Computed values

| formula | system | method | remark | stable charge with the Fermi level at the VBM of β-Ga2O3 [e] | stable charge with the Fermi level at the CBM of β-Ga2O3 [e] |
|---|---|---|---|---|---|
| oxygen vacancy (V_O) in the vicinity of the β-Ga2O3(-201)/amorphous Al2O3 interface | 1.4 Å deep in a-Al2O3, measured from interface 1 | HSE06 | one site in one model; shallow levels aren't counted; a lower structure may be missing | 2 | 0.00 |